When diffusion of interstitial B in vanadium disilicide (VSi₂) in P6₂22 (along the [001] axis of most rapid transport, exposed to B₂H₆ and H₂ at 1 bar each, treated as a dilute solid solution with no compound precipitation) is calculated with RPBE + harmonic transition-state theory on rescaled r2SCAN geometries and vibrations (remark: not checked against measurements; reaching this path from the most stable site may cost more; beyond the dilute limit, so only a formal value), the common logarithm of the permeability coefficient in atoms per metre per second at 800 °C is 11.7.
When diffusion of interstitial P in platinum (Pt) in Fm3̄m (P2 pressure of 1 bar, dilute limit assumed, compound phases excluded) is calculated with r2SCAN+rVV10 + harmonic transition-state theory on rescaled r2SCAN geometries and vibrations (remark: not checked against measurements; run without spin, though r2SCAN would give the crystal moments; the small cell strains the saddle, raising its energy; beyond the dilute limit, so only a formal value), the common logarithm of the permeability coefficient in atoms per metre per second at 100 °C is 8.4 and the common logarithm of the permeability coefficient in atoms per metre per second at 400 °C is 12.5.
We ran RPBE + harmonic transition-state theory on rescaled r2SCAN geometries and vibrations on diffusion of interstitial P in titanium(III) nitride (TiN) in Fm3̄m (P_N at rest (N ejected), p(PH₃) = p(H₂) = 1 bar, infinite dilution, compound formation suppressed) (remark: not checked against measurements; the small cell strains the interstitial, raising its energy; the small cell strains the saddle, raising its energy; a lower path may have been missed) and found that its common logarithm of the permeability coefficient in atoms per metre per second at 100 °C is -105.3, its common logarithm of the permeability coefficient in atoms per metre per second at 400 °C is -47.9 and its common logarithm of the permeability coefficient in atoms per metre per second at 800 °C is -21.2.
When diffusion of interstitial P in elemental tantalum (Ta) in Im3̄m (p(PH₃) = p(H₂) = 1 bar, assuming a dilute solution and no compound formation) is calculated with PBEsol + harmonic transition-state theory on rescaled r2SCAN geometries and vibrations (remark: not checked against measurements; beyond the dilute limit, so only a formal value), the common logarithm of the permeability coefficient in atoms per metre per second at 800 °C is 17.4.
When diffusion of interstitial I in iridium monosilicide (IrSi) in Pnma (parallel to [001], the direction of highest diffusivity, in 1 bar HI + 1 bar H₂, treated as a dilute solid solution with no compound phases, at equilibrium I replaces one Si and pushes it off its site) is calculated with RPBE + harmonic transition-state theory on rescaled r2SCAN geometries and vibrations (remark: not checked against measurements; the lowest interstitial has a host atom off its site, which may take a high barrier to reach; the small cell strains the interstitial, raising its energy; the small cell strains the saddle, raising its energy; one saddle of the network is mostly a move of host atoms, with an assumed prefactor; a lower path may have been missed; reaching this path from the most stable site may cost more), the common logarithm of the permeability coefficient in atoms per metre per second at 100 °C is -98.2, the common logarithm of the permeability coefficient in atoms per metre per second at 400 °C is -47.0 and the common logarithm of the permeability coefficient in atoms per metre per second at 800 °C is -23.3.
When S migration by the interstitial mechanism in PtAl2 in Fm-3m (at rest S takes a site of Pt and pushes that atom out, under 1 bar of S2, as if the solution stayed dilute and no compound formed) is calculated with RPBE + harmonic transition-state theory on rescaled r2SCAN geometries and vibrations (remark: not checked against measurements; the lowest interstitial has a host atom off its site, which may take a high barrier to reach; in the undisturbed crystal it would dissolve less, bind to vacancies much more strongly and perhaps move faster), the common logarithm of the permeability coefficient in atoms per metre per second at 800 °C is 10.2.
We ran RPBE + harmonic transition-state theory on rescaled r2SCAN geometries and vibrations on diffusion of interstitial I in wolfram (W) in Pm3̄n (I2 pressure of 1 bar, dilute limit assumed, compound phases excluded) (remark: not checked against measurements; the small cell strains the interstitial, raising its energy; the small cell strains the saddle, raising its energy) and found that its common logarithm of the permeability coefficient in atoms per metre per second at 100 °C is -151.5, its common logarithm of the permeability coefficient in atoms per metre per second at 400 °C is -76.5 and its common logarithm of the permeability coefficient in atoms per metre per second at 800 °C is -41.6.
When O migration by the interstitial mechanism in V2AlC in P63/mmc (in the fastest direction, within the (001) plane, under 1 bar each of H2O and H2, as if the solution stayed dilute and no compound formed) is calculated with PBEsol + harmonic transition-state theory on rescaled r2SCAN geometries and vibrations (remark: not checked against measurements; one saddle of the network is mostly a move of host atoms, with an assumed prefactor; beyond the dilute limit, so only a formal value), the common logarithm of the permeability coefficient in atoms per metre per second at 100 °C is 3.4, the common logarithm of the permeability coefficient in atoms per metre per second at 400 °C is 10.8 and the common logarithm of the permeability coefficient in atoms per metre per second at 800 °C is 14.5.
When diffusion of interstitial S in tungsten mononitride (WN) in Pm3̄m (S_N at rest (N ejected), p(H₂S) = p(H₂) = 1 bar, infinite dilution, compound formation suppressed) is calculated with PBEsol + harmonic transition-state theory on rescaled r2SCAN geometries and vibrations (remark: not checked against measurements; the lowest interstitial has a host atom off its site, which may take a high barrier to reach; in the undisturbed crystal it would dissolve less, bind to vacancies more strongly and perhaps move faster; one saddle of the network is mostly a move of host atoms, with an assumed prefactor; a lower path may have been missed), the common logarithm of the permeability coefficient in atoms per metre per second at 100 °C is -76.9, the common logarithm of the permeability coefficient in atoms per metre per second at 400 °C is -34.0 and the common logarithm of the permeability coefficient in atoms per metre per second at 800 °C is -13.9.
When diffusion of interstitial P in titanium disilicide (TiSi₂) in Cmcm (parallel to [001], the direction of highest diffusivity, in 1 bar PH₃ + 1 bar H₂, treated as a dilute solid solution with no compound phases, at equilibrium P replaces one Si and pushes it off its site) is calculated with RPBE + harmonic transition-state theory on rescaled r2SCAN geometries and vibrations (remark: not checked against measurements; the lowest interstitial has a host atom off its site, which may take a high barrier to reach; in the undisturbed crystal it would dissolve less, bind to vacancies more strongly and perhaps move faster; one saddle of the network is mostly a move of host atoms, with an assumed prefactor; a lower path may have been missed; reaching this path from the most stable site may cost more), the common logarithm of the permeability coefficient in atoms per metre per second at 100 °C is -45.6, the common logarithm of the permeability coefficient in atoms per metre per second at 400 °C is -15.3 and the common logarithm of the permeability coefficient in atoms per metre per second at 800 °C is -1.0.
We ran PBEsol + harmonic transition-state theory on rescaled r2SCAN geometries and vibrations on diffusion of interstitial I in ruthenium monosilicide (RuSi) in Pm3̄m (I_Si at rest (Si ejected), p(HI) = p(H₂) = 1 bar, infinite dilution, compound formation suppressed) (remark: not checked against measurements; the small cell strains the interstitial, raising its energy; the small cell strains the saddle, raising its energy; one saddle of the network is mostly a move of host atoms, with an assumed prefactor) and found that its common logarithm of the permeability coefficient in atoms per metre per second at 100 °C is -165.8, its common logarithm of the permeability coefficient in atoms per metre per second at 400 °C is -84.5 and its common logarithm of the permeability coefficient in atoms per metre per second at 800 °C is -46.6.
When S migration by the interstitial mechanism in Ti5Si3 in P63/mcm (in the fastest direction, along [001], under 1 bar of S2, as if the solution stayed dilute and no compound formed) is calculated with RPBE + harmonic transition-state theory on rescaled r2SCAN geometries and vibrations (remark: not checked against measurements; a lower path may have been missed; beyond the dilute limit, so only a formal value), the common logarithm of the permeability coefficient in atoms per metre per second at 100 °C is 16.6, the common logarithm of the permeability coefficient in atoms per metre per second at 400 °C is 16.6 and the common logarithm of the permeability coefficient in atoms per metre per second at 800 °C is 16.6.
We ran RPBE + harmonic transition-state theory on diffusion of interstitial P in nickel (Ni) in Fm3̄m (FM, p(P2) = 1 bar, dilute-solution approximation, compound formation neglected) (remark: not checked against measurements) and found that its common logarithm of the permeability coefficient in atoms per metre per second at 100 °C is -1.6, its common logarithm of the permeability coefficient in atoms per metre per second at 400 °C is 7.3 and its common logarithm of the permeability coefficient in atoms per metre per second at 800 °C is 11.5.